* YP5O14 in C2/c, #15: DFT-r2SCAN centroid of the Y-projected phonon DOS 185 cm⁻¹, centroid of the P-projected phonon DOS 641 cm⁻¹, centroid of the O-projected phonon DOS 536 cm⁻¹
* ScPtBi in F-43m: DFT-r2SCAN centroid of the Sc-projected phonon DOS 205 cm⁻¹, centroid of the Pt-projected phonon DOS 101 cm⁻¹, centroid of the Bi-projected phonon DOS 106 cm⁻¹